Calculated properties

amorphous In-Ga-Zn oxide (In:Ga:Zn = 1:2:1), Ga atom (neighbours O at 1.87, 1.90, 1.91, 2.01 and 2.02 Å; nearest metal Ga at 2.87 Å; 5.08 Å from the defect) at an O vacancy (charge +1; the missing O was bonded to 1 In, 2 Ga and 1 Zn; nearest metals Ga at 1.8 Å, Zn at 2.3 Å, Ga at 2.4 Å, In at 2.5 Å and Ga at 3.6 Å) by r²SCAN (remark: a learned potential made the glass; this form is never the stable one in HSE06) => net s spin on the atom (in its PAW sphere) 0.003 electrons, net p spin on the atom (in its PAW sphere) 0.002 electrons, net d spin on the atom (in its PAW sphere) 0.001 electrons
amorphous multicomponent oxide with In, Ga and Zn cations in a mole ratio of 1:3:2, O atom (neighbours Ga at 1.87 Å (which has 5 O), Ga at 1.90 Å (4 O), Zn at 1.98 Å (4 O); 3.96 Å from the defect) at an O vacancy (charge +2; the missing O was bonded to 1 In, 1 Ga and 1 Zn; nearest metals In at 2.2 Å, Ga at 2.5 Å, Zn at 2.7 Å, Zn at 3.0 Å and Ga at 3.8 Å) by HSE06 ΔSCF on r2SCAN geometries (remark: not checked against measurements; a learned potential made the glass; includes a lasting rearrangement of the glass; without the cell's charged background, about 0.2 eV higher per unit of positive charge) => core-level O 1s binding-energy shift (relative to its element's mean in the defect-free film) 0.25 eV
shorted PbTiO₃ FeCAP (P4mm phase, (001) orientation) with RuO₂-terminated SrRuO₃(001) on both sides, 17 cation planes thick, ending in PbO, cubic perovskite SrRuO3 strained to fit the film, abrupt single-domain model, with Sr in place of all the outermost cations at its top interface, polarized away from the top interface by r2SCAN+rVV10 (remark: not checked against measurements) => out-of-plane strain in the film's middle (relative to the bulk at the same in-plane lattice) -3.6 %, mean out-of-plane polar cation-anion offset in the bulk 0.41 Å
the gas-phase reaction IrCp(CO)(PH3) → IrCp(CO) + PH3 by a collision-limit estimate on ωB97M-V//PBE0-D3(BJ) (remark: not checked against measurements; a ground state's spin is unsure) => log10 of an upper bound on the high-pressure rate constant in s⁻¹ (200 °C) -7.5, log10 of an upper bound on the high-pressure rate constant in s⁻¹ (300 °C) -3.0, log10 of an upper bound on the high-pressure rate constant in s⁻¹ (400 °C) 0.2
α-cristobalite SiO₂(101) with single silanols (one OH per surface Si) at 4.9 per nm², reaction O-H* + Si2H6 → O-SiH3* + SiH4 (first ligand exchange), in-plane supercell area 1.63 nm² by RPBE//r2SCAN+rVV10 (remark: r2SCAN+rVV10 missed its lab check on barriers; a lower path may exist) => activation barrier (from the adsorbed state) 1.71 eV, transition-state energy (relative to the separated reactants) 1.96 eV, reverse barrier (from the adsorbed products) 2.52 eV, overall barrier (largest rise from any state to a later one, desorption included) 1.96 eV
amorphous multicomponent oxide with In, Ga and Zn cations in a mole ratio of 4:2:3, O atom (bonded to 2 Ga and 1 Zn at 1.88 to 2.06 Å), defect-free, melt-quenched sample 6 by r²SCAN (remark: such values missed their lab check; a learned potential made the glass) => quadrupole coupling C_Q of ¹⁷O 3.34 MHz, field-gradient asymmetry η 0.07
beta-silicon nitride, Fe-on-Si substitution, charge state -2, 4 unpaired electrons by GGA-PBEsol (remark: its small supercell probably lowers the symmetry) => distance from Fe to N (the 3 nearest N) 1.92 Å, distance from Fe to N (the 4th nearest N) 1.95 Å
reaction Ta(N(CH3)2)2(NH3)* → Ta(HN(CH3)2)(N(CH3)2)(NH2)* on N-terminated ε-TaN(10-11) by r2SCAN+rVV10//rev-vdW-DF2 (remark: this method puts whole depositions too far uphill) => reaction energy (each species adsorbed separately) -0.04 eV
gas-phase bond fission of MoCl₂Br₃ yielding MoCl₂Br₂ + Br by CCSD(T)//ωB97X-D3(BJ) (remark: not checked against measurements; some of this molecule's thresholds have a large triples correction) => bond dissociation energy at 0 K 1.26 eV
single Li atom on free-standing ML 1H-MoSe₂ with one empty Se column by r2SCAN+rVV10 (remark: this method missed its lab check) => binding energy (at its deepest site, against the free atom, positive if bound) 2.45 eV, energy relative to the free atom (at the transition state for passing through) 1.30 eV, energy relative to bulk Li (at its deepest site) -0.83 eV, energy relative to bulk Li (at the transition state for passing through) 2.92 eV, energy relative to an adatom on the pristine sheet (at its deepest site) -0.86 eV, energy relative to an adatom on the pristine sheet (at the transition state for passing through) 2.89 eV
otherwise H-covered Si(001) with a (2×1) reconstruction, reaction SnH4(g) → SnH3* + H* (dissociative adsorption) at the two atoms of one dimer (bare Si and bare Si), in-plane supercell area 2.36 nm² by transition-state theory on HSE06-D3(BJ)//r2SCAN+rVV10 with a CCSD(T) cluster correction (remark: r2SCAN+rVV10 missed its lab check on barriers; a lower path may exist) => log10 of the rate of crossing the barrier in s⁻¹ (from the gas at 1 Torr, per free site, 800 °C) 4.3, log10 of the rate of crossing the barrier in s⁻¹ (from the gas at 1 Torr, per free site, 1000 °C) 4.1
bare TiN(100), reaction Hacac → acac* + H* (by O-H scission, with the H going to the surface's N; Hacac = acetylacetone (enol)), 1.16 nm² cell by r2SCAN+rVV10 => length of the new H-N bond in the product 1.03 Å
amorphous InGaZnO₄ bearing 6.9 OH groups per square nanometer, C atom (bonded to 3 H and N; one of 6 alike) of intact adsorbed SiH(NMe2)3, θ = 0.86 nm⁻² by r2SCAN+rVV10 (remark: one small patch, and a learned potential made the glass; the surface is metastable, as it has a lower form; at best metastable, as a reacted form is lower) => shortest bond length C-H 1.09 Å, longest bond length C-H 1.10 Å, bond length C-N 1.47 Å, height above the adsorbate-free surface's top heavy atom 1.6 Å
gas-phase dissociative ionization e⁻ + Te(iPr)F → Te(iPr)⁺ + F + 2 e⁻ by r2SCAN-D4//ωB97X-D3(BJ) (remark: not checked against measurements) => thermochemical threshold energy at 0 K 11.60 eV
SiH₂I₂ adsorbate on the clean (111) surface of iridium, non-dissociative adsorption, θ = 0.98 nm⁻² by r2SCAN+rVV10 (remark: at best metastable, as a reacted form is lower in r2SCAN+rVV10) => shortest bond from adsorbate I to surface Ir 2.73 Å, largest change in I-Si bond length on adsorption 0.045 Å, largest change in Si-H bond length on adsorption 0.012 Å
MoOF₄* → MoF₄* + O* on Mo(111) by harmonic transition-state theory on optB88-vdW//rev-vdW-DF2 (remark: the same calculation in rev-vdW-DF2 missed its lab check on barriers; it probably has a faster way to split; a reactant or product has no intact minimum; further bonds break past the saddle) => log10 of the forward rate constant in s⁻¹ (200 °C) 5.2, log10 of the forward rate constant in s⁻¹ (300 °C) 6.6, log10 of the forward rate constant in s⁻¹ (400 °C) 7.6, log10 of the reaction probability per collision from the gas (300 °C) 0.0
gas-phase dissociation WCp2H2 → WCp2H + H by r2SCAN-D4//ωB97X-D3(BJ) (remark: not checked against measurements) => bond dissociation energy at 0 K 3.06 eV
elementary step WBr₅(ads) + Si(ads) → WBr₄(ads) + SiBr(ads) on tetragonal WSi₂(112) with Si termination by harmonic transition-state theory on rev-vdW-DF2 (remark: this method missed its lab check on barriers; the surface itself rearranges; further bonds break past the saddle) => log10 of the backward rate constant in s⁻¹ (300 °C, per site at unit coverages) 4.2
gaseous SiF(SH), name: fluoro(sulfanyl)silicon by CCSD(T)//ωB97X-D3(BJ) (remark: not checked against measurements) => vertical ionization energy 9.72 eV, adiabatic ionization energy 9.42 eV, vertical electron affinity 0.28 eV, adiabatic electron affinity 0.58 eV, anion vertical detachment energy 1.11 eV
conversion of adsorbed NiCl₂ and adsorbed SiH₃ into adsorbed NiCl and adsorbed SiH₃Cl on Si-terminated NiSi₂(111) by optB88-vdW//rev-vdW-DF2 (remark: the same calculation in rev-vdW-DF2 missed its lab check; the saddle is only one stage's, and another may be higher; DFT didn't follow the whole path) => activation barrier from the separately adsorbed reactants 0.82 eV
clean Cu(111), reaction MoCp2H2 → C10H11Mo* + H* (by C-H scission; MoCp2H2 = bis(cyclopentadienyl)dihydridomolybdenum), 0.88 nm² surface unit cell, gas-phase pressure of 10 Pa by transition-state theory on optB88-vdW//r2SCAN+rVV10 (remark: r2SCAN+rVV10 missed its lab check on sticking probabilities; with estimated vibrations) => log10 of the rate constant of the reaction from the adsorbed state in s⁻¹ (250 °C) 4.7
3C-gallium phosphide, Tc-on-Ga substitution, net magnetization 0 μB (q = 0), 1 μB (q = -1) by HISS (remark: from an extrapolated curve; such barriers missed their lab check, and real ones can be far lower) => classical capture barrier from the configuration-coordinate curves (electron capture at charge 0) 0.28 eV
aqueous cleavage of the Si-N bond of Si(OH)2-NH in the ring Si(OH)2NH(SiH2NH) (a cluster model of silicon nitride) by water, model with 3 extra explicit waters, reacting associatively in pure water by r2SCAN-D4/SMD//B3LYP-D4 (remark: this method missed its lab check; ωB97M-V's Si-N barriers are far below those from measured etch rates) => Gibbs energy barrier at 25 °C (largest rise from the reactants or any minimum reached first) 34.0 kJ/mol, log10 of the Eyring rate per bond in s⁻¹ (25 °C, in pure water) 6.8
In-doped wurtzite ZnO with In on 4.17% of cation sites and charge-compensating vacancies on 2.08% of cation sites, no applied stress, one quasirandom Zn₄₅In₂O₄₈ supercell, single-domain homogeneous reversal by way of the h-BN-type structure by r2SCAN+rVV10 (remark: not checked against measurements) => switching barrier 84.6 meV per formula unit, energy of the reversed state relative to the start, with the dopants left in place 0.1 meV per formula unit, spontaneous polarization (half the charge switched along c) 82.0 μC/cm²